DFT results

Calculations on a C atom (in C8H24N4Ta; bonded to 3 H and N; one of 8 alike) of the adsorbed product of the step O-H* + Ta(NMe2)5 → O-Ta(NMe2)4* + HNMe2 on α-cristobalite SiO₂ (101) with silanol number αOH = 4.9 nm⁻² (single silanols) (adsorbed at an areal density of 0.61/nm²) with r2SCAN+rVV10 (remark: the product may have lower forms) yield a shortest bond length C-H of 1.09 Å, a longest bond length C-H of 1.10 Å, a bond length C-N of 1.46 Å and a height above the adsorbate-free surface's top heavy atom of 3.7 Å.